| crystal | symmetry | system | method | result |
|---|---|---|---|---|
| Zr2Sb | #139 | (100) surface plane, 8.2 Å film | HSE06 | density of states N(E) averaged over approximately E_F ± 0.2 eV 0.849 states/eV per atom |
| Zn2Co3Nb2 | #166 | - | HSE06 | density of states N(E) averaged over approximately E_F ± 0.2 eV 0.372 states/eV per atom; spin polarization near the Fermi level 6.78 %; largest local magnetic moment (spin contribution) 1.834 μ_B |
| NiBi2 | Pa-3 | (110) surface, 9.2 Å film | rev-vdW-DF2 | density of states N(E) averaged over approximately E_F ± 0.2 eV 0.577 states/eV per atom |
| Ni2NbTe2Se | #11 | sheet, 2 layers | PBEsol | density of states N(E) averaged over approximately E_F ± 0.2 eV 0.545 states/eV per atom |